With r2SCAN+rVV10, we obtain for a surface N atom (bonded to 3 Si; 0.4 Å below the adsorbate-free surface's top heavy atom) beside reacted CF4 (split into CF2 (on N) and 2 × F (on Si)) on clean (0001) surface of β-Si3N4 (0.67 nm⁻² coverage) (remark: the surface is metastable, as it has a lower form; other products may be lower) a shortest bond length N-Si of 1.67 Å and a longest bond length N-Si of 1.83 Å.